the reaction HfBr2* → HfBr* + Br* on Si-terminated HfSi(210) (axes b < c < a) was studied in rev-vdW-DF2 (remark: this method puts whole depositions too far uphill), where its energy of reaction with all species adsorbed separately equals 1.03 eV.